Calculated properties

When an unsupported (100) film with a thickness of 0.73 nm, made of PtAl intermetallic in #198 (6-layer slab, both surfaces Al/Pt-terminated, cut 0.92 Å above the underlying Al/Pt layer, 4.2 F atoms/nm² ordered on the upper surface only, T = 300 K, transport along the lower-conductance in-plane <100> direction, atomic-sphere projection) is calculated with r2SCAN, the fraction of the ballistic conductance carried by layer 6 from the top (Al/Pt) is 14.8 %.
We ran r2SCAN on layered hexagonal AlN alloyed with Mg and Hf (8.33% and 8.33% of the cation sublattice, respectively), flat layers imposed (lattice-matched in plane to wurtzite (0001), biaxially strained by +2%, one SQS supercell (Al40Mg4Hf4N48)) (remark: not checked against measurements) and found that its unit-cell edge length a is 3.238 Å and its cell length c is 4.382 Å.
When an O vacancy near an interface of the ZrO2/SiO2/Si(001) stack (interface 3, second contact of SiO2 with ZrO2, 2.7 Å into a-SiO2, Si/Zr coordination 1/1) is calculated with r2SCAN (remark: one site in one model; includes a wider rearrangement of the stack; the same calculation in HSE06 missed its lab check), the (+2/+1) charge transition level above the Si VBM is 0.02 eV.
When one impact of a neutral 50 eV Ar atom on hydroxylated α-cristobalite SiO2(101) with 4.9 nm⁻² single (≡Si–OH) silanols (0° incidence, line of flight 0.60 Å from H located 0.1 Å above the top and 1.31 Å from O located 0.3 Å under the top, surface temperature 0 K, at the frame of greatest force on the projectile) is calculated with RPBE on r2SCAN geometries (remark: not checked against measurements; one trajectory, not a mean), the potential energy referenced to the undisturbed surface and a distant projectile is 27.29 eV.
We ran r2SCAN on an ordered alloy with In on 1 of 16 Ru sites in Ru in P63/mmc (neutral Ru15In cell of symmetry P-6m2) and found that its lattice constant a_avg expressed for the parent unit cell is 2.725 Å and its average lattice constant ⟨c⟩ in terms of the host cell is 4.313 Å.
We ran ωB97X-D3(BJ) on the product complex of the gas-phase ligand exchange Mo((CH3)3CN)2(N(CH3)2)2 + BH3 → MoH((CH3)3CN)2(N(CH3)2) + BH2N(CH3)2 (2S+1 = 1) and found that its relative entropy at 298 K and 1 bar (vs. separated reactants) is -204.8 J/(mol K), its d(N–B) of the additional bond between the reactants is 1.59 Å, its Mayer bond index of the additional N–B bond joining the two reactants is 0.73 and its sum of Hirshfeld charges on the atoms of the first reactant is 0.32 e.
We ran r2SCAN on a pair made of an interstitial H atom and a Cd vacancy defect (H_{i}–Vac_{Cd}) in cadmium(II) telluride (ground-state structure at each charge state q) (remark: not checked against measurements) and found that its defect relaxation volume in charge state -1 at EF = E_VBM is -18.5 Å3, its trace of the relaxation volume tensor for q = -1, EF at the CBM is -31.2 Å3, its formation energy shift per percent of tensile biaxial (001) strain, q = -1, at EF = EV is 30 meV/%, its strain sensitivity of the defect formation energy under [110] uniaxial tensile stress, signed minimum over orientations (q = -1, Fermi level at VBM) is 11 meV/% and its maximum strain derivative of the defect formation energy over orientations, uniaxial tension along [110], charge state -1, Fermi level at the VBM is 19 meV/%.
When a free-standing (001) film of 6 cation layers cut from monoclinic (P21/c) Hf0.5Zr0.5O2 (Hf and Zr in alternate planes, 2×1 cell, bare, doped with 1 Ti for Hf per 53 Å² cell, dopants in the outermost cation layer at the face with the lower vacuum level before doping) is calculated with r2SCAN+rVV10 (remark: not checked against measurements; includes a lasting rearrangement of the host), the ECN_av(Ti) is 3.9, the mean titanium bond length ⟨d⟩ is 1.823 Å, the ⟨q_Bader⟩ of Ti is 2.20 e and the mean change of the bond vectors well away from the dopants is 0.01 Å.
We ran r2SCAN with semicore states on a Ga atom (bonded to 4 O at 1.80 to 1.92 Å) (the lower in coupling of 2 such) in amorphous In-Ga-Zn oxide (In:Ga:Zn = 2:3:1) (defect-free, quenched sample 3) (remark: such values missed their lab check; a learned potential made the glass) and found that its nuclear quadrupole coupling constant C_Q of ⁷¹Ga is 20.2 MHz.
When CH2CHCC adsorbed on Si/Ti-terminated Ti5Si3(0001) is calculated with rev-vdW-DF2 (remark: the program warned about an electronic state), the smallest bond length between C of the adsorbate and Si of the surface is 1.82 Å, the smallest bond length between C of the adsorbate and Ti of the surface is 2.08 Å, the d_max(C-C) within the adsorbate is 1.44 Å and the longest C–H bond in the adsorbed species is 1.10 Å.
When a Si vacancy–H complex near the Si3N4/Si(001) interface (1.2 Å from interface 1 on the Si side) is calculated with HSE06 (remark: one site in one model; the passivant doesn't stay bonded at the defect; its rebonding leaves an atom further out short of a bond; its depth differs with its charge), the net spin moment of the cell at charge 0 is 1 Bohr magnetons, the shortest interatomic distance from the H atom to a bonded neighbour, N, charge state 0 is 1.015 Å, the IAO atomic charge of H for the defect in charge state 0 is 0.32 e and the Hirshfeld spin moment of the Si atom carrying the most spin, charge state 0 is 0.45 Bohr magnetons.
We ran r2SCAN with a full core hole on the mean spectrum of 8 random O atoms in amorphous mixed oxide of indium, gallium and zinc in the atomic proportions 1:4:1 (quenched, defect-free, sample ID 8, 1 eV broadening applied, energy calibrant: measured ZnO peak) (remark: such values missed their lab check; a learned potential made the glass) and found that its O K-edge onset energy (σ = 0.25 Mb) is 532.60 eV, its center of mass of the O K-edge XAS spectrum between 528 and 548 eV is 538.74 eV, its energy position of peak 1 of 2 in the O K-edge X-ray absorption near-edge structure is 534.8 eV and its E_peak (O K-edge XAS, 2nd of 2 peaks) is 538.2 eV.
We ran HSE06 on a regular Si atom (as a self-trapping site) near the interface of amorphous HfO2 on amorphous SiO2 (at a depth of 2.9 Å in amorphous SiO2 from interface 1, 4-fold coordinated by O) (remark: one site in one model) and found that its net spin moment of the cell at charge 0 is 0.00 Bohr magnetons.
We ran PBEsol (partly with r2SCAN force constants) + T-matrix on Ge on C's site in 4H-SiC in P63mc (4H polytype, hexagonal (h) C site, neutral) (remark: not checked against measurements) and found that its lowest resonant phonon-scattering frequency, sharp or broad, from the scattering phase shifts is 4.9 THz.
When WOCl4* + Si* → WOCl3* + SiCl* on Si-terminated tetragonal WSi2(112) with a Si precoverage of 14.5 per nm² (cell cross-section 1.24 nm^2) is calculated with optB88-vdW//rev-vdW-DF2 (remark: the same calculation in rev-vdW-DF2 missed its lab check on clean surfaces' barriers; the surface itself rearranges; the search may have missed a lower arrangement of the layer; the clean surface was searched harder than the layer; only an estimate, as no saddle converged), the change in transition-state energy from the clean surface, with both energies relative to the gas is 0.39 eV.
When gaseous Ru(HCOO)(acac)(CO)2 (acac: acetylacetonate) is calculated with ωB97X-D3(BJ), the electric dipole moment is 2.89 D.